Simulation summary

Task: estimate the r2SCAN+rVV10 result for a (101)-oriented surface of Al2CdS4 in I-42m, #121.
Answer: surface formation energy 0.78 J m-2

Task: estimate the HSE06 hybrid DFT result for La2LiO6V in R-3, #148.
Answer: heat of formation -3.01 eV/atom

Task: estimate the r2SCAN+U result for Sr5V3O13 in P-3.
Answer: mean atomic volume 15.2 Å^3/atom

Q: What does r2SCAN+rVV10 give for monoclinic Cu6Sn5?
A: The crystal density is 8.46 g/cm^3, the energy relative to competing phases is 7 meV/atom, the cohesive energy Ec is 3.84 eV/atom and the electronic DOS g(EF) is 0.30 per eV per atom.
Experimentally, Cu6Sn5 (η, P63/mmc) has a density of 8.28 g/cm³ (298 K).

Q: What does r2SCAN+rVV10 give for the (0001) surface of 3R-MoSeS in R3m?
A: The surface formation energy is 0.21 J m-2.

Task: estimate the r2SCAN+D4 result for GeSiTe in Cmcm, #63.
Answer: crystal density 4.69 g/cm^3 and energy relative to competing phases 54 meV/atom

Task: estimate the r2SCAN meta-GGA result for RhZr2N2Se2 in R-3m.
Answer: mean atomic volume 15.8 Å^3/atom

Task: estimate the r2SCAN+rVV10 result for AlCLi in R-3m, #166.
Answer: heat of formation -0.23 eV/atom

Task: estimate the DD-RSH-CAM with spin-orbit coupling result for GeInSe3 in P-31m, #162.
Answer: computed difference between the lowest direct and fundamental band gaps (E_dir − Eg) in DD-RSH-CAM 0.34 eV

Task: estimate the r2SCAN, with faces that a learned potential relaxed and DFT didn't result for Cu4LiSn in F-43m, #216 (face: (1 0 0)).
Answer: 5 nm particle formation energy from slabs optimized with a machine learning potential rather than DFT 0.051 eV/atom

Task: estimate the r2SCAN+rVV10 result for Ga5GeNi3Se12 in Cm, #8.
Answer: crystal density 5.39 g/cm^3, energy relative to competing phases 43 meV/atom and cohesive energy Ec 3.68 eV/atom

Q: What does r2SCAN+U give for Mg3NiO4 in Cmcm, #63?
A: The elastic shear modulus is 56 GPa and the elastic modulus (E) is 148 GPa.

Task: estimate the r2SCAN meta-GGA result for CoRh2Zn in P4/mmm.
Answer: largest atom-resolved magnetic moment 2.40 μB, magnetisation μ0M 0.82 T, abs(P(EF)) 67 % and FM stabilisation energy against the most favourable competing order 9 meV per magnetic atom

Task: estimate the r2SCAN meta-GGA result for Ba2Sc6Te9 in P-62m, #189.
Answer: elastic shear modulus 23 GPa and elastic modulus (E) 59 GPa

Q: What does r2SCAN meta-GGA give for Fe7Ni2 in P-3m1?
A: The bulk elastic modulus is 186 GPa.

Task: estimate the r2SCAN meta-GGA result for FeMnSiTa in F-43m, #216.
Answer: computed minimum direct band gap 0.72 eV